[r2SCAN + T-matrix and Boltzmann transport] germanium-I, boron in an interstitial position (B_i), charge state -1, free-carrier scattering neglected (remark: this method missed its lab check on dopants that give free carriers; rough, as its electronic state depends on the k-points): critical defect density n_c for a 10% loss of lattice thermal conductivity (LTC) at 300 K = 5.2e+18 cm⁻³, critical defect density n_c for a 50% loss of lattice thermal conductivity (LTC) at 300 K = 8.4e+19 cm⁻³